First-principles data

| Compound | Space group | Case | Method | Remark | Result |
|---|---|---|---|---|---|
| Sn2GeSi9 | P3m1 | - | GFN1-xTB (tight binding) | without LO-TO splitting | highest-frequency Γ mode without LO–TO splitting 454 cm^-1 |
| Pd₂Ni₂W | Cm | - | rVV10 | - | N(E) within ~0.4 eV of E_F 0.885 states/eV per atom |
| Ag₄Pd₂Ba | I4/mmm | - | HSE06 | - | volume 20.4 Å³/atom |
| KClF₂ | R3̄m | - | r²SCAN | - | ε_s 6.0 |
| ScZnNiIn | F-43m | - | PBEsol | - | lowest zone-center optical phonon frequency (negative if imaginary) 111.3 cm^-1; e-ph coupling constant 0.358; electronic mean free path at room temperature 5.873 nm |
| Co₃Si | P6₃/mmc | -2.4% uniaxial strain parallel to [0001] | HISS | - | N(E) within ~0.2 eV of E_F 0.429 states/eV per atom; strain energy per atom 9.633 meV/atom; applied uniaxial stress (σ > 0 for tension) -13.05 GPa |
| ordered In₀.₇₅Ga₀.₂₅P₀.₇₅As₀.₂₅ | Amm2 | - | rev-vdW-DF2 | - | calculated minimum direct band gap 0.296 eV |
| BaSn2S3 | P-3m1 | - | B3PW91 | - | calculated VBM–CBM gap 1.47 eV |